Simulation summary

AlGaAsSb (Pm), neutral vacancy on the Sb sublattice (site 2 of 2), 32 atoms per supercell by DFT (LDA) => mean radial displacement of the defect's first coordination shell (positive outward) -0.302 angstrom, maximum host-atom displacement 0.941 angstrom